Simulation summary

uncovered (0001) face of cobalt, surface Co atom (bonded to 9 Co, and to C of the adsorbate; 0.1 Å above the adsorbate-free surface's top heavy atom; one of 3 alike) beside the adsorbed product of the step GaMe3 → GaMe2* + Me*, coverage = 1.19/nm2 / r²SCAN ΔSCF on r²SCAN+rVV10 geometries (remark: its lab check passed, but had no case like this; its calibration, in a metal, may not carry over; the product may have lower forms; about the mean of a spin-split line) / Co 2p3/2 binding energy (referenced to the Fermi level, calibrated to one measured line): 778.35 eV
(111)-oriented CoSi$_2$ with a bare surface ending in the atomic planes Si, Co, Si, surface Co atom (bonded to 7 Si, and to Ta of the adsorbate; 0.4 Å below the adsorbate-free surface's top heavy atom) beside intact adsorbed TaF5, coverage = 0.91/nm2 / r²SCAN ΔSCF on r²SCAN+rVV10 geometries (remark: its lab check passed, but had no case like this; partly dissociated, with a bond stretched by over 18%; its calibration, in a metal, may not carry over) / Co 2p3/2 binding energy (referenced to the Fermi level, calibrated to one measured line): 778.93 eV